Calculated properties

Q: What does r2SCAN give for SrIn$_2$WTe$_6$ (#1)?
A: The ρ is 5.96 g/cc, the energy above the convex hull of competing phases is 53 meV per atom, the cohesive energy of the solid is 3.44 eV atom⁻¹ and the Fermi-level density of states is 0.14 per eV per atom.

Task: estimate the r²SCAN+rVV10 result for Cu$_4$AlP$_2$ (#156).
Answer: ρ 5.50 g/cc, energy above the convex hull of competing phases 63 meV per atom, cohesive energy of the solid 4.11 eV atom⁻¹ and Fermi-level density of states 0.19 per eV per atom